{"compound": "amorphous InGaZnO4", "system": "Ga atom (bonded to 4 O; 3.50 Å from the defect) at interstitial H (charge -1; as H on metal; nearest metals Ga at 1.6 Å, In at 2.1 Å, In at 2.7 Å, Zn at 3.3 Å and In at 3.4 Å)", "method": "r²SCAN", "remark": "not checked against measurements; a learned potential made the glass; usually not the lowest form at this charge; without the cell's charged background, about 0.2 eV higher per unit of positive charge; with the core hole its sign may differ", "initial-state Ga 1s binding-energy shift (relative to its element's mean in the defect-free film) [eV]": 0.03, "initial-state Ga 1s binding-energy shift (relative to the same atom without the defect) [eV]": -0.84}